{"compound": "monoclinic (P21/c) HfO2 with K on 6.25% of the cation sites and compensating vacancies on 4.69% of the O sites", "system": "stress-free, one quasi-random Hf30K2O61 cell", "method": "r2SCAN+rVV10", "remark": "not checked against measurements", "calculated energy gap (counting any defect levels) [eV]": 4.14}
{"compound": "tetragonal Hf0.5Zr0.5O2:Sr,W (P42/nmc, 6.25% Sr and 6.25% W relative to all cations)", "system": "zero stress, one Hf14Zr14Sr2W2O64 special quasirandom structure (SQS)", "method": "HSE06 on r2SCAN+rVV10 geometries", "remark": "not checked against measurements; the tetragonal cell is distorted, and is tetragonal only on average", "calculated energy gap (counting any defect levels) [eV]": 4.26}
{"compound": "Mg-substituted m-phase Hf0.25Zr0.75O2 (P21/c) with a Mg cation fraction of 3.12% and a compensating O-vacancy fraction of 1.56%", "system": "zero stress, one Zr24Hf7MgO63 special quasirandom structure (SQS)", "method": "HSE06 on r2SCAN+rVV10 geometries", "remark": "not checked against measurements", "calculated energy gap (counting any defect levels) [eV]": 5.29}
{"compound": "antipolar orthorhombic (Pbca) Hf0.5Zr0.5O2", "system": "clamped to the polar phase's (101) plane at -1% biaxial strain, in its own lowest orientation, one quasi-random Hf16Zr16O64 cell", "method": "HSE06 on r2SCAN+rVV10 geometries", "remark": "not checked against measurements", "calculated energy gap [eV]": 5.69}
{"compound": "polar orthorhombic (Pca21) ZrO2 with Ce on 6.25% of the cation sites", "system": "+2% biaxial strain relative to the polar phase's (001) plane, lowest-energy orientation for this phase, one Zr30Ce2O64 SQS cell", "method": "HSE06 on r2SCAN+rVV10 geometries", "remark": "not checked against measurements", "calculated energy gap (counting any defect levels) [eV]": 3.91}
{"compound": "tetragonal (P42/nmc) Hf0.5Zr0.5O2:N,F with anion-site concentrations of 1.56% N and 1.56% F", "system": "zero stress, one Hf16Zr16O62NF special quasirandom structure (SQS)", "method": "HSE06 on r2SCAN+rVV10 geometries", "remark": "not checked against measurements", "calculated energy gap (counting any defect levels) [eV]": 5.38}
{"compound": "Al- and Cl-doped o-ZrO2 (Pca2₁), Al on 3.12% of cation sites and Cl on 1.56% of anion sites", "system": "no applied stress, one quasirandom Zr31AlO63Cl supercell, single-domain homogeneous reversal by way of the T phase (P4_2/nmc)", "method": "HSE06 on r2SCAN+rVV10 geometries", "calculated energy gap (at the transition state) [eV]": 5.63}
{"compound": "PtSSe (S-Pt-Se from the top) on SnS2 in the AbC BcA stacking", "system": "stacking written from the bottom layer up, anion sites capitalized, lattice mismatch fully accommodated by strain", "method": "LDA", "remark": "not checked against measurements", "calculated energy gap [eV]": 0.46}